Computed values

| compound | space group | theory | result |
|---|---|---|---|
| orthorhombic Zn5Ni4Sc2 | Fmmm, #69 | r2SCAN meta-GGA | distance between the nearest nickel and zinc atoms 2.41 Å; nearest-neighbour Zn–Zn distance 2.41 Å; distance between the nearest scandium and nickel atoms 2.79 Å |
| trigonal Ir2RhCo2 | P-3m1, #164 | r2SCAN meta-GGA | density of states at the Fermi energy 0.99 per eV per atom |
| orthorhombic Ga2Cd2PdMgGd3 | Amm2, #38 | r2SCAN meta-GGA | Ga quadrupolar coupling constant C_Q (absolute value) 24.0 MHz; highest ν_NQR(Ga) 12.3 MHz |
| monoclinic HfAg2Ba2Se5 | C2/m, #12 | r²SCAN+rVV10 | m*_h,b 0.24 m₀; m* of holes at 12° from the normal to (001) 0.48 m₀; hole eff. mass (12° from a) 1.7 m₀ |
| monoclinic NH4NaLi2S2O8 | C2, #5 | r2SCAN meta-GGA | bulk-to-shear modulus ratio 1.87; longitudinal sound velocity v_L 5.25 km s⁻¹; speed of sound (transverse waves) 2.93 km s⁻¹; average sound speed v_avg 3.27 km s⁻¹; Debye characteristic temperature 444 K; theoretical minimum κ_L 1.3 W/mK |
| monoclinic PtNi8P2 | Cm, #8 | r2SCAN meta-GGA | Ni 3d contribution to N(E_F) in states per eV per Ni atom 0.79; Pt 5d contribution to N(E_F) in states per eV per Pt atom 1.06; P 3p contribution to N(E_F) in states per eV per P atom 0.24 |
| hexagonal CuTb3SiS7 | P63, #173 | r²SCAN shifted to the HSE06 gap | refractive index in the long-wavelength limit 2.57; electronic dielectric constant 6.59; refractive index at 589 nm 2.71; long-wavelength birefringence 0.074; birefringence at 589 nm 0.099; Abbe value 14 |
| Na3AsBr6 | P21/c | r²SCAN+rVV10 | m* of holes at 3° from the normal to (001) 1.9 m₀; hole eff. mass (3° from a) 5.5 m₀; m*_h,b 13 m₀ |
| monoclinic CmV(PO4)2 | C2, #5 | r²SCAN+U | distance between the nearest phosphorus and oxygen atoms 1.51 Å; distance between the nearest vanadium and oxygen atoms 1.91 Å; shortest Cm–O bond length 2.40 Å |
| cubic IrRh6Fe | Fm-3m, #225 | r2SCAN meta-GGA | mean ε2 over 800–2500 nm (interband only, no Drude term) 85 |
| NaUI4Cl2 | C2 | r²SCAN+U | U 6d electron count per atom (filled states) 2.6; U 5f electron count per atom (filled states) 2.8; mean energy of the filled uranium 5f states measured from the valence band edge -1.12 eV; I 5p electron count per atom (filled states) 5.2; mean energy of the filled iodine 5p states measured from the valence band edge -1.14 eV; Cl 3p electron count per atom (filled states) 5.3 |
| orthorhombic Ir6WMg5 | Immm, #71 | r2SCAN meta-GGA | ε_2^inter(3 eV) 18; ε_2^inter(5 eV) 9.1 |
| Ti6Ir5Cu | Immm | r2SCAN meta-GGA | real relative permittivity (n² − k²) at 633 nm 4.2; imaginary part of the relative permittivity at 633 nm 20 |
| tetragonal Pt9Hf2Sc | P4/mmm, #123 | r2SCAN meta-GGA | Sc 3d electron count per atom (filled states) 1.8; mean energy of the filled scandium 3d states measured from the Fermi level -3.23 eV; Hf 5d electron count per atom (filled states) 2.9; mean energy of the filled hafnium 5d states measured from the Fermi level -3.95 eV; Pt 5d electron count per atom (filled states) 9.0; mean energy of the filled platinum 5d states measured from the Fermi level -3.61 eV |
| monoclinic AuSe2 | P21/m, #11 | r2SCAN meta-GGA | DOS at E_F with SOC 0.04 per eV per atom |
| orthorhombic C12H20Si2 | C2221, #20 | r²SCAN+rVV10 | bulk-to-shear modulus ratio 2.39; longitudinal sound velocity v_L 3.60 km s⁻¹; speed of sound (transverse waves) 1.86 km s⁻¹; average sound speed v_avg 2.09 km s⁻¹; Debye characteristic temperature 294 K; theoretical minimum κ_L 0.92 W/mK |
| orthorhombic Sn2Al2Sr3 | Immm, #71 | r2SCAN meta-GGA | Al 3p electron count per atom (filled states) 2.6; mean energy of the filled aluminum 3p states measured from the Fermi level -2.48 eV; Sn 5s electron count per atom (filled states) 1.5; mean energy of the filled tin 5s states measured from the Fermi level -7.49 eV; Sn 5p electron count per atom (filled states) 3.7; mean energy of the filled tin 5p states measured from the Fermi level -2.00 eV |
| hexagonal AgRbSeO4 | P63, #173 | r2SCAN meta-GGA | electron effective mass in the ab plane 0.45 m₀; electron m* (∥ c) 0.57 m₀ |
| HfFeIr4Zn2 | P4/mmm | r2SCAN meta-GGA | volume per atom 14.4 Å3/atom |
| hexagonal MgSHI | P63mc, #186 | r²SCAN+rVV10 | computed band-gap energy 3.85 eV |
| tetragonal Co2MoTi3 | P4/mmm, #123 | r2SCAN meta-GGA | ħω_p 3.77 eV; rms band velocity at the Fermi level 3.30 ×10⁵ m/s; ρ·λ 12.2 ×10⁻¹⁶ Ω m²; smallest intraband plasma frequency 1.54 eV; maximum plasma energy ħω_p 4.48 eV; resistivity–mean free path product along the best axis 8.69 ×10⁻¹⁶ Ω m² |
| tetragonal GaIr5Ti4 | P4/mmm, #123 | r2SCAN meta-GGA | density of states at the Fermi energy 0.72 per eV per atom |
| orthorhombic NbTa2Si6 | C222, #21 | r2SCAN meta-GGA | average net Bader charge per Ta atom 0.95 e; average net Bader charge per Nb atom 0.90 e; average net Bader charge per Si atom -0.47 e |
| tetragonal Al2Cu2Ni2ZrHf | P-4m2, #115 | r2SCAN meta-GGA | bare conduction-electron plasma energy E_p 3.63 eV; first (lowest) plasmon energy 15.63 eV; absorptance averaged over the solar spectrum in the opaque limit 48 %; visible light transmittance of a 10 nm film 36 %; hyperbolic window width 0.00 eV; mean ε2 over 800–2500 nm (interband only, no Drude term) 34 |